Q: What does DFT (r2SCAN) give for L1₁-ordered PtCu?
A: The E_form is -0.2 eV/atom.

Q: What does DFT (r2SCAN) give for CsCaFeTe₃ in Cmcm?
A: The volume is 38 Å3/atom.